hydroxylated α-cristobalite SiO2(101) with 4.9 single silanols per nm², reaction O-H* + AlCl3 → O-AlCl2* + HCl (first ligand exchange), 1.63 nm² surface cell by transition-state theory on HSE06-D3(BJ)//r²SCAN+rVV10 (remark: r2SCAN+rVV10 missed its lab check on barriers; a lower path may exist) → log10 of the surface reaction rate constant in s⁻¹, starting from the adsorbed state, at 100 °C 3.6, log10 of the surface reaction rate constant in s⁻¹, starting from the adsorbed state, at 200 °C 5.4, log10 of the surface reaction rate constant in s⁻¹, starting from the adsorbed state, at 300 °C 6.5, log10 of the surface reaction rate constant in s⁻¹, starting from the adsorbed state, at 400 °C 7.3
β-Si3N4(0001) surface with 6.0 NH2/nm² and 6.0 NH/nm², reaction N-H* + Ru(EtCp)(dmpd) → N-Ru(EtCp)* + Hdmpd (first ligand exchange; dmpd = 2,4-dimethylpentadienyl), 1.50 nm² surface cell by transition-state theory on r²SCAN+rVV10 (remark: this method missed its lab check on barriers; the products lie above the transition state) → log10 of the surface reaction rate constant in s⁻¹, starting from the adsorbed state, at 100 °C -9.7, log10 of the surface reaction rate constant in s⁻¹, starting from the adsorbed state, at 200 °C -4.9, log10 of the surface reaction rate constant in s⁻¹, starting from the adsorbed state, at 300 °C -1.8, log10 of the surface reaction rate constant in s⁻¹, starting from the adsorbed state, at 400 °C 0.4
uncovered monoclinic ZrO2 (-111), ligand transfer O* + Hacnac → O-H* + acnac* (acnac = 4-iminopent-2-en-2-olate), which hands acnac to a top Zr atom (originally bonded to 6 O), 1.33 nm² surface cell by transition-state theory on HSE06-D3(BJ)//r²SCAN+rVV10 (remark: not checked against measurements; the barrier may be largely the molecule's release from another site) → log10 of the surface reaction rate constant in s⁻¹ at 150 °C, from the adsorbed state 9.3, log10 of the surface reaction rate constant in s⁻¹ at 250 °C, from the adsorbed state 9.9, log10 of the surface reaction rate constant in s⁻¹ at 350 °C, from the adsorbed state 10.4
otherwise H-covered Si(001) with a (2×1) reconstruction, reaction BH2* + H* → BH* + H2(g) (elimination from an adsorbed fragment; the group's H leaves with the other site's H) at the two atoms of one dimer (Si-BH2 and Si-H), 2.36 nm² surface cell by transition-state theory on rev-vdW-DF2//r²SCAN+rVV10 (remark: not checked against measurements) → log10[k(400 °C)/s⁻¹] -5.1, log10[k(600 °C)/s⁻¹] -0.9, log10[k(800 °C)/s⁻¹] 1.8, log10[k(1000 °C)/s⁻¹] 3.6
clean Ge(001)-2×1, reaction Si (second layer) + Ge (top layer) → Si (top layer) + Ge (second layer) (direct exchange between the top two layers; the two bonded atoms swap places directly, with no adatom or vacancy to help), 2.56 nm² cell by transition-state theory on r²SCAN+rVV10 (remark: not checked against measurements) → log10[k(300 °C)/s⁻¹] -2.3, log10[k(400 °C)/s⁻¹] 0.1, log10[k(500 °C)/s⁻¹] 1.9
hydroxylated α-Al2O3(0001) with 15.3 bridging OH/nm², reaction O-H* + Si2Cl6 → O-Si(SiCl3)Cl2* + HCl (first ligand exchange; SiCl3 = trichlorosilyl), 1.37 nm² surface cell by transition-state theory on ωB97M-V//r²SCAN+rVV10 (remark: r2SCAN+rVV10 missed its lab check on barriers; a more strongly bound state lies off this path) → log10 of the surface reaction rate constant in s⁻¹, starting from the adsorbed state, at 100 °C 2.1, log10 of the surface reaction rate constant in s⁻¹, starting from the adsorbed state, at 200 °C 4.2, log10 of the surface reaction rate constant in s⁻¹, starting from the adsorbed state, at 300 °C 5.6, log10 of the surface reaction rate constant in s⁻¹, starting from the adsorbed state, at 400 °C 6.6
Ru(0001), with a quarter layer of O in hcp hollows (2×2), reaction H2O → OH* + H* (dissociative adsorption), 1.01 nm² cell by transition-state theory on rev-vdW-DF2//r²SCAN+rVV10 (remark: r2SCAN+rVV10 missed its lab check on barriers) → log10 of the surface reaction rate constant in s⁻¹, starting from the adsorbed state, at 300 °C 7.3, log10 of the surface reaction rate constant in s⁻¹, starting from the adsorbed state, at 400 °C 8.1
otherwise clean Ge(001)-(2×1) surface, reaction BH* → B* + H* (decomposition of an adsorbed fragment; the group's H moves to a surface Ge atom that is bonded to its site) bridging neighbouring atoms of two dimers in one row (Ge and Ge), 2.56 nm² surface cell by transition-state theory on HSE06-D3(BJ)//r²SCAN+rVV10 (remark: r2SCAN+rVV10 missed its lab check on barriers; a higher saddle may lie on the way; other bonds change too; the surface rearranged as it relaxed) → log10[k(300 °C)/s⁻¹] -4.1, log10[k(400 °C)/s⁻¹] -1.5, log10[k(500 °C)/s⁻¹] 0.5
bare CoO(100), ligand transfer O* + SF4 → O-SF3* + F*, which hands F to a top Co atom (originally bonded to 5 O), 1.42 nm² cell by transition-state theory on HSE06-D3(BJ)//r²SCAN+rVV10 (remark: not checked against measurements; a higher saddle may lie on the way; a surface atom is also pulled from its site) → log10 of the surface reaction rate constant in s⁻¹ at 150 °C, from the adsorbed state -4.3, log10 of the surface reaction rate constant in s⁻¹ at 250 °C, from the adsorbed state -1.0, log10 of the surface reaction rate constant in s⁻¹ at 350 °C, from the adsorbed state 1.2
otherwise H-covered Si(001)-2×1, reaction SiHCl3(g) → SiHCl2* + Cl* (dissociative adsorption; SiHCl2 goes to the C atom and Cl to the Si atom) at the two atoms of one dimer (bare Si and bare C), 2.36 nm² cell by transition-state theory on rev-vdW-DF2//r²SCAN+rVV10 (remark: r2SCAN+rVV10 missed its lab check on barriers) → log10 of the surface reaction rate constant in s⁻¹, starting from the adsorbed state, at 800 °C 10.9, log10 of the surface reaction rate constant in s⁻¹, starting from the adsorbed state, at 1000 °C 11.1